First-principles data

compound; symmetry; case; theory; remark; result
Pt5SnP; P4/mmm; neutral vacancy on the Pt sublattice (12-fold site), 28-atom host supercell; HSE03; -; density of states within about 0.4 eV of the Fermi level 0.276 states/eV per atom
Sr2Cu; C2/m; -; SOGGA; -; density of states within about 0.4 eV of the Fermi level 0.827 states/eV per atom
Pd14SnSb; P4/mmm; neutral Sn-on-Pd antisite defect (site 4 of 5), 32-atom supercell, referenced to the pure elements; SOGGA11; -; formation energy -2.20 eV
TaNbAgS4; -; neutral Ag-on-Nb antisite defect in a sheet, 28-atom host supercell; r²SCAN; -; density of states within about 0.4 eV of the Fermi level 0.405 states/eV per atom
HfGeO4; Cmmm; (010) surface, 9.9 Å film; GGA-PBEsol; -; electron affinity 6.14 eV
Ba2OFAt; C2/m; La substituting for Ba (5-fold site), substitution level 1/12; optB86b-vdW; doubtful: it includes the strain energy of another functional's geometry; substitution energy 0.08 eV
Rb2PdF3Br(110) surface; Amm2; 3.6 Å thick; vdW-DF-C09; doubtful: it includes the strain energy of another functional's geometry; surface energy 0.31 J/m²
ZrCuGe; P4/nmm; -; BEEF-vdW; doubtful: it includes the strain energy of another functional's geometry; formation energy -0.55 eV per atom
PdIn; Pm-3m; Mg substituting for In, substitution level 1/16; DFT-LDA; -; density of states within about 0.4 eV of the Fermi level 0.355 states/eV per atom
Ge5Si11; Cm; -; r²SCAN; -; "lattice constant a 25.52 Å; lattice constant b 3.897 Å; lattice constant c 6.739 Å"
Cr6AlP; Pm-3; neutral P vacancy, 32-atom cell, from the pure elements; GGA-PBEsol; -; formation energy 4.71 eV
NbVO5; Pmn21; Mo substituting for Nb, x_Mo = 12.5%; HSE; doubtful: differences from other cells or methods may come from unequal k-meshes, smearings or other settings; largest spin moment on one atom 0.741 μB
InGa3N2As2; Pm; neutral As-on-N antisite (next to 3 Ga and 1 In), 32-atom cell; r²SCAN; -; density of states within about 0.4 eV of the Fermi level 0.066 states/eV per atom
V2WRh; P4/mmm; (110) surface, 8.6 Å film; r²SCAN; -; work function 4.70 eV
MgScIr4Ga2; P4/mmm; Sn substituting for Ga (site 2 of 2), 12.5% Sn; r²SCAN; -; density of states within about 0.4 eV of the Fermi level 0.162 states/eV per atom
SrS2O6; -; Cl substituting for S in a sheet, x_Cl = 12.5%; HSE; -; "calculated widest gap near the Fermi level 2.631 eV; calculated gap between filled and empty levels 2.631 eV; net spin moment of the cell 1 μB; largest spin moment on one atom 0.139 μB"
MgMn2P2O8F2; P1; -; BEEF-vdW; -; largest spin moment on one atom 3.702 μB
chalcopyrite CdSnAs2; -; Zr substituting for Sn, x_Zr = 12.5%; r²SCAN; -; "lattice constant a 6.144 Å; lattice constant c 12.03 Å; mean distance from the doped site to its 4 nearest neighbours 2.607 Å; change in volume per atom -0.078 %"
Sc6As2SeS; Pm; -; SG4; -; formation energy -1.30 eV per atom
Ti2Mo3; R-3m; -; r²SCAN+SOC; -; formation energy -0.15 eV per atom
Ce2Pd2Cd(100) surface; P4/mbm; 11.5 Å thick; GGA-PBEsol; -; "density of states within about 0.2 eV of the Fermi level 3.038 states/eV per atom; spin polarisation near the Fermi level 61.40 %; largest spin moment on one atom 0.967 μB"
Nb2CSSe; -; neutral vacancy on the S sublattice in a sheet, 35-atom supercell, referenced to the pure elements; HSE; doubtful: it includes the strain energy of another functional's geometry; formation energy 2.05 eV
In3Al4P6As; Cm; B substituting for Al (site 3 of 4), substitution level 1/12; DFT-LDA; doubtful: it includes the strain energy of another functional's geometry; substitution energy 1.91 eV
HfZrS2Te2; -; Sb substituting for Te in a sheet, x_Sb = 25%; r²SCAN; -; calculated gap between filled and empty levels 0.000 eV
Mg3ZnPt6Si2; R3m; -; DFT-LDA; doubtful: it includes the strain energy of another functional's geometry; energy of mixing from Mg2Pt3Si and Zn2Pt3Si in the R-3m structure -8.111 meV/atom
rock salt ScN; Fm-3m; neutral vacancy on the N sublattice, 32-atom host supercell; LAK; -; density of states within about 0.4 eV of the Fermi level 0.100 states/eV per atom
Sc3Cu2Zn; P-3m1; -; HSE; -; density of states within about 0.4 eV of the Fermi level 0.542 states/eV per atom
Zr4NiCu(100) surface; I422; 13.1 Å thick; DFT-LDA; doubtful: it includes the strain energy of another functional's geometry; surface energy 2.05 J/m²
Nb3Ru4Cu; I4/mmm; neutral Cu-on-Nb antisite defect (14-fold site), 32-atom host supercell; HSE; -; density of states within about 0.4 eV of the Fermi level 0.277 states/eV per atom
Zn4CdIn3Ga4; I4mm; -; GGA-PBEsol; -; formation energy 0.05 eV per atom
AcLaS4; Cm; -; PET-OMat-S (machine-learned potential); without LO-TO splitting; highest zone-center phonon frequency 397 cm⁻¹
CrAlSe3; Cmc21; -; r²SCAN+rVV10; -; volume 22.4 Å³ per atom